DFT results

Within RPBE//r2SCAN+rVV10, bare Mo(110) following hydrogen adsorption, 3.6 × 10¹⁴ cm⁻² H added (0.84 nm² slab cell) (remark: r2SCAN+rVV10 missed its lab check on level shifts) is found to have a work function of 4.40 eV and a change in work function from the unmodified surface of 0.02 eV.

Within LAK on r2SCAN geometries, an In atom (bonded to 4 O at 2.03 to 2.15 Å) in amorphous mixed oxide of indium, gallium and zinc in the atomic proportions 1:1:2 (non-defective cell, melt-quench realization 4) (remark: such values missed their lab check, which had only other elements; a learned potential made the glass) is found to have a quadrupole coupling C_Q of ¹¹⁵In of -244 MHz.